Calculated properties

hexagonal Co3Ti2Ge [P63/mmc, no. 194], (10-10) face, 8.3 Å thick film
functional: r2SCAN
density of states within about 0.2 eV of the Fermi energy: 1.097 states/eV per atom